DFT results

Task: estimate the PBEsol result for In2Al2PAs3 [Cm, #8].
Answer: lowest zone-center optical phonon frequency (negative if imaginary) 45.23 cm⁻¹